Task: estimate the r2SCAN+U result for K4TlNp3O12 in Im-3m.
Answer: Np 6d electron count per atom (filled states) 1.7, DOS-weighted average of E − E_F over occupied Np 6d states -4.87 eV, Np 5f electron count per atom (filled states) 3.6, DOS-weighted average of E − E_F over occupied Np 5f states -3.22 eV, O 2p electron count per atom (filled states) 4.6 and DOS-weighted average of E − E_F over occupied O 2p states -3.87 eV

Q: What does r2SCAN+rVV10 give for SrCuSbTe3 in P21/m?
A: The calculated minimum direct band gap with spin-orbit coupling is 0.49 eV.

Task: estimate the r2SCAN meta-GGA result for La2ScAg3 in P4/mmm.
Answer: N(E_F) 0.92 per eV per atom

Task: estimate the r2SCAN meta-GGA result for La2Fe25P12 in Pbam.
Answer: minimum iron–phosphorus bond distance d_min 2.18 angstrom and minimum lanthanum–phosphorus bond distance d_min 3.05 angstrom

Task: estimate the r2SCAN shifted to the HSE06 gap result for Li6Be3(BO3)4 in P-1.
Answer: long-wavelength refractive index 1.58, ε_inf 2.50, real part of the complex refractive index at 589 nm 1.59, long-wavelength refractive-index anisotropy 0.056, Δn at 589 nm 0.057 and Abbe number 82

Task: estimate the r2SCAN+U+rVV10 result for Li2TlMnBr6 in R-3.
Answer: calculated E_g 0.89 eV

Task: estimate the r2SCAN meta-GGA result for SrPdGaSi2 in I-4m2.
Answer: strontium electric field gradient (V_zz) 0.77 ×10²¹ V/m², asymmetry parameter of the electric field gradient at Sr 0.00, Sr quadrupolar coupling constant C_Q (absolute value) 5.69 MHz, highest NQR transition frequency for Sr 0.948 MHz, palladium electric field gradient (V_zz) -4.84 ×10²¹ V/m² and asymmetry parameter of the electric field gradient at Pd 0.00

Task: estimate the r2SCAN meta-GGA result for LaAgIn6 in Cmmm.
Answer: reflectivity at 450 nm 74 %, reflectivity at 550 nm 76 %, reflectivity at 633 nm 78 % and reflectivity at 650 nm 78 %